Q: What does DFT-PBEsol give for Fr2GeO3 (space group Cmce)?
A: The E_f is -1.70 eV/atom.

Q: What does DFT (r2SCAN) give for LaMgTaO5 (space group P4/nmm)?
A: The E_f is -3.29 eV/atom.